DFT results

| Compound | Space group | Case | Functional | Remark | Result |
|---|---|---|---|---|---|
| SiC | P63mc | O on C's site at the Si core of the basal 90° Shockley partial, 4H polytype, Burgers vector 1/3⟨1-100⟩, line along ⟨11-20⟩, glide plane (0001), core structure: glide set, with the single-period reconstruction, one defect per 12.3 Å of line | r2SCAN | this method missed its lab check in Si; the clean core has a lower form, which was corrected for | defect–dislocation binding energy at EF = EV + 0.51 eV, positive for attraction 0.72 eV; defect–dislocation binding energy at EF = EV + 2.07 eV, positive for attraction 2.30 eV |
| Pt | #225 | Pt-site Ta impurity at the 60° dislocation (b = 1/2⟨110⟩), slip vector 1/2⟨110⟩ on (111), line sense along ⟨110⟩, one defect per 8.3 Å of dislocation length | PBEsol | the same calculation in r2SCAN missed its lab check in other metals | binding energy to the dislocation (positive = attractive) 0.12 eV |
| GaAs | #216 | O_i at the 90° As-core Shockley partial, Burgers vector 1/6⟨112⟩, line along ⟨110⟩, glide plane (111), core structure: glide set, with the double-period reconstruction, one defect per 16.0 Å of line | dielectric-dependent r2SCAN hybrid on r2SCAN geometries | the same calculation in r2SCAN missed its lab check in Si | segregation energy to the dislocation for charge state 0, sign chosen so that positive means attraction 1.05 eV |
| InP | #216 | Ni_i at the 30° P-core Shockley partial, Burgers vector 1/6⟨112⟩, line along ⟨110⟩, glide plane (111), core structure: glide set, with its core atoms paired along the line, one defect per 16.7 Å of line | r2SCAN | this method missed its lab check in Si; includes the potential of a charged line, which depends on the cell | defect–dislocation binding energy at EF = EV + 0.49 eV, positive for attraction 0.82 eV; defect–dislocation binding energy at EF = EV + 0.99 eV, positive for attraction 1.11 eV |